First-principles data

Au7AgIn2Sb2 (space group C2/m) by GAM → density of states within about 0.4 eV of the Fermi energy 0.410 states/eV per atom
Co₂Pt₂Cu₃ (space group C2/m, No. 12), (001)-oriented surface, 11.9-Å-thick slab by HSE06 → net spin moment 0.72 μB/atom
In₃Se (space group R-3m, No. 166) by r²SCAN+D3(BJ) → density of states within about 0.2 eV of the Fermi energy 0.361 states/eV per atom, avg. Fermi velocity v_F 8.935 10⁵ m/s
monoclinic silver carbonate, substitutional Ge on the C site, 1 in every 6 substituted by SCAN+rVV10 → theoretical largest energy gap near the Fermi level 0.487 eV, theoretical E_LUMO − E_HOMO 0.487 eV [measured: undoped Ag2CO3 (monoclinic, P21/m): band gap = 2.5 eV]
Ba₃SiO₅ (tribarium silicate) (space group I4/mcm, No. 140), substitutional Au on the Si site, 1 in every 4 substituted by HSE06 → energy of substitution 12.14 eV
Ba3Ti2SnO9 (space group P-3m1), neutral O vacancy (next to 1 Sn and 1 Ti), 30-atom cell, from the pure elements by MS-B86bl (remark: doubtful: it includes the strain energy of another functional's geometry) → defect formation enthalpy ΔH_f 3.71 eV
TaIr₅ (space group Cmmm, No. 65), (010)-oriented surface, 11.6-Å-thick slab by vdW-DF2 → E_vac − E_F 5.39 eV
cubic perovskite rubidium magnesium chloride, neutral interstitial Mg, vs. pure elements, 40 atoms/cell by r²SCAN+rVV10 → defect formation enthalpy ΔH_f 4.41 eV